Calculated properties

hybrid DFT (HSE06) gives gallium-site manganese in ZB gallium arsenide (charge -1, spin 5/2, about Td symmetry, nucleus: As with 3 Ga at 2.42 Å and 1 Mn at 2.51 Å, 2.51 Å from the atom with the most spin, mean of 4 alike) (remark: the isotropic part lacks core polarization; in a test radical the isotropic part was over 25% off the all-electron value) a ⁷⁵As principal hyperfine coupling constant of smallest magnitude of 0.55 MHz, a ⁷⁵As principal hyperfine coupling constant of intermediate magnitude of 3.85 MHz and a principal HFCC A(⁷⁵As), greatest in magnitude of 3.85 MHz.